freestanding (001)-oriented antipolar Pbca ZrO2 thin film with a thickness of 6 cation layers, indexed on a 10.1 × 5.3 × 5.1 Å cell, bare, doped with 2 La for Zr and 1 O vacancy per 53 Å² cell, dopants in the second cation layer by r2SCAN+rVV10 (remark: not checked against measurements) → avg. effective CN of La 8.0, average nearest-neighbor bond length of La 2.484 Å, average Bader charge of La 2.16 e, closest La···La contact distance 4.60 Å, distance from the O vacancy to the nearest La atom 1.39 Å, mean change in the vectors of bonds distant from the dopant sites 0.03 Å